First-principles data

Compound & Symmetry & Functional & Volume [Å³ per atom] \\
\hline
In3AlP2Sb2 & Pmm2 & rSCAN & 28.7 \\